La2NBi (P4/nmm), (100) surface, 11.9 Å film / BEEF-vdW (remark: doubtful: it includes the strain energy of another functional's geometry) / E_surf 0.82 J m⁻²
NaO₂Cl(010) slab (C2/c), 12.9 Å thick / HSE / E_surf 0.17 J m⁻²
CoHfGe(001) slab (Pnma), 3.6 Å thick / SevenNet-0 (machine-learned potential) / E_surf 2.06 J m⁻²
Co3Cu5 (R-3m), (11-20) surface, 3.7 Å film / r²SCAN / E_surf 2.13 J m⁻²